Simulation summary

Calculations on a neutral Si vacancy (9-fold site) in Zr4NiSi4 (space group C2/m) (27-atom cell) with HISS (remark: doubtful: the average over energy may be far from the value at the Fermi level itself, and can even change the other way) yield an average DOS within approximately ±0.4 eV of the Fermi level of 0.417 states/eV per atom.
Calculations on tantalum boride (Ta3B2) (space group P4/mbm) with LDA yield an average DOS within approximately ±0.4 eV of the Fermi level of 0.283 states/eV per atom.
Calculations on Ge_C (next to 2 Ta and 4 Ti) in tantalum titanium carbide (TaTi3C4) (space group Pm-3m) (1/16 substitution) with r2SCAN+SOC yield an average DOS within approximately ±0.4 eV of the Fermi level of 0.259 states/eV per atom.
Calculations on lanthanum cobalt platinum silicide (LaCo2Pt2Si) (space group Cmmm) with OFR2 yield an average DOS within approximately ±0.4 eV of the Fermi level of 0.844 states/eV per atom, a spin polarization near EF of -43.66 % and a largest local magnetic moment (spin contribution) of 1.009 μB.
With r2SCAN, we obtain for Ge_Bi⁰ in La6GeBi2Te3 (space group C2/m) (36-atom simulation cell) an average DOS within approximately ±0.4 eV of the Fermi level of 0.355 states/eV per atom.
With TM, we obtain for Rh_Si⁰ (9-fold site) in hafnium rhodium silicide (HfRh6Si4) (space group P-6m2) (33-atom simulation cell) an average DOS within approximately ±0.4 eV of the Fermi level of 0.633 states/eV per atom.
With HISS, we obtain for Ca6AuAg (space group I4/mmm) an average DOS within approximately ±0.4 eV of the Fermi level of 0.704 states/eV per atom.
With r2SCAN, we obtain for Ge_Pt in L12-ordered CrPt3 (16.7% Ge substitution) an average DOS within approximately ±0.4 eV of the Fermi level of 0.720 states/eV per atom, a spin polarization near EF of 47.31 %, a total magnetization of the cell of 7.278 μB and a largest local magnetic moment (spin contribution) of 3.422 μB.
With optB86b-vdW, we obtain for Co_Au⁰ (next to 7 Al) in intermetallic CoAu3Al6 (space group P3m1) (40-atom simulation cell) an average DOS within approximately ±0.4 eV of the Fermi level of 0.239 states/eV per atom.
Calculations on intermetallic Zr5AgSn3 (space group P63/mcm) with HSE06 yield an average DOS within approximately ±0.4 eV of the Fermi level of 0.563 states/eV per atom.
Calculations on In_Mn in B2 NiMn (1/16 substitution) with PBEsol yield an average DOS within approximately ±0.4 eV of the Fermi level of 0.798 states/eV per atom, a spin polarization near EF of -38.89 %, a total magnetization of the cell of 63.93 μB and a largest local magnetic moment (spin contribution) of 3.452 μB.
Calculations on Sn substituting for Mg in MgYPd2 (space group P4/mmm) (1 in 8) with HSE06 yield an average DOS within approximately ±0.4 eV of the Fermi level of 0.346 states/eV per atom.
Calculations on intermetallic Ca2ScAg3 (space group P4/mmm) with PBEsol yield an average DOS within approximately ±0.4 eV of the Fermi level of 0.728 states/eV per atom.
With vdW-DF3-opt2, we obtain for Hg_Au (site 1 of 4) in intermetallic Mg2Au9Zn (space group P4/mmm) (1/18 substitution) (remark: doubtful) an average DOS within approximately ±0.4 eV of the Fermi level of 0.287 states/eV per atom.
Calculations on Ag3Ga2Al6 (space group R-3m) with r2SCAN+SOC (remark: doubtful) yield an average DOS within approximately ±0.4 eV of the Fermi level of 0.315 states/eV per atom.
With PBEsol, we obtain for Zr_i⁰ in hafnium zirconium titanium nitride (HfZr3Ti4N4) (space group Pm) (24-atom simulation cell) (remark: doubtful: the average over energy may be far from the value at the Fermi level itself, and can even change the other way) an average DOS within approximately ±0.4 eV of the Fermi level of 0.537 states/eV per atom.
Calculations on a neutral Si vacancy in LaCu2GeSi (space group I4mm) (25-atom cell) with r2SCAN+SOC yield an average DOS within approximately ±0.4 eV of the Fermi level of 0.322 states/eV per atom.
With HSE06, we obtain for intermetallic Zr5AlSn2 (space group C2/c) an average DOS within approximately ±0.4 eV of the Fermi level of 0.717 states/eV per atom.
With r2SCAN, we obtain for a neutral Zn-on-Nb antisite in TiNbPdZn (space group P4mm) (32-atom cell) an average DOS within approximately ±0.4 eV of the Fermi level of 0.706 states/eV per atom.
With TM, we obtain for Hf_Ta (next to 8 W) in intermetallic Ta4W3Ir (space group Pmmm) (12.5% Hf substitution) an average DOS within approximately ±0.4 eV of the Fermi level of 0.559 states/eV per atom.
Calculations on As_P in trimolybdenum phosphide (Mo3P) (space group C2) (1/8 substitution) with HSE06 yield an average DOS within approximately ±0.4 eV of the Fermi level of 0.560 states/eV per atom.
Calculations on calcium aluminum oxide (Ca3AlO) (space group Pm-3m) with PBEsol yield an average DOS within approximately ±0.4 eV of the Fermi level of 0.572 states/eV per atom.
With r2SCAN, we obtain for a neutral Co-on-Cu antisite in ZrCoCu2 (space group I4/mmm) (36-atom cell) an average DOS within approximately ±0.4 eV of the Fermi level of 0.369 states/eV per atom.
With r2SCAN+rVV10, we obtain for Si substituting for Al (site 3 of 6) in RuCu3Al6 (space group P3m1) (1 in 24) an average DOS within approximately ±0.4 eV of the Fermi level of 0.195 states/eV per atom.